First-principles data

When La4PdO8 (Cmmm) is calculated with r2SCAN, the V/N is 14 Å^3/atom.
When Li3AcBi2 (P-3m1) is calculated with N12-SX, the V/N is 25 Å^3/atom.